Simulation summary

Calculations on the Li–Pt complex (Li_i–Pt_Si) in diamond cubic silicon (spin magnetic moments of 1 and 2 μB in charge states 0 and -1, respectively) with HISS (remark: the spin is unsure; such barriers missed their lab check, and real ones can be far lower) yield a classical electron trapping barrier from configuration-coordinate potential energy curves, defect charge 0 before capture of 0.13 eV, an electron capture barrier from Marcus theory (initial charge state 0) of 0.12 eV and a hole capture barrier from Marcus theory (initial charge state -1) of 1.82 eV.